Brittle cleavage along a (111) sheet of Mo solutes occupying Ir lattice sites in Ir [Fm-3m] (Mo areal density 3.91 nm⁻², i.e. 1 per 4 in-plane primitive cells, uncharged cell, interlayer spacing 2.22 Å at the cut) was studied in r2SCAN+rVV10 on r2SCAN geometries (remark: not checked against measurements), where its change in unrelaxed cleavage energy per Mo atom with respect to the pristine crystal equals 0.46 eV, its ideal cleavage strength (rigid separation, estimated at the opening where the r2SCAN stress peaks) equals 46.3 GPa and its relative change in peak traction compared with the pure crystal, estimated at the r2SCAN peak opening equals 2.8 %.
Within r²SCAN, brittle cleavage along a (111) sheet of Mo solutes occupying Rh lattice sites in Rh [Fm-3m] (Mo areal density 4.0 nm⁻², i.e. 1 per 4 in-plane primitive cells, uncharged cell, interlayer spacing 2.19 Å at the cut) (remark: not checked against measurements; r2SCAN probably overstates the clean faces' magnetism) is found to have a change in unrelaxed cleavage energy per Mo atom with respect to the pristine crystal of 0.57 eV, a maximum traction under rigid separation of 36.3 GPa and a relative change in cohesive strength (peak traction) vs. the pure crystal of 5.1 %.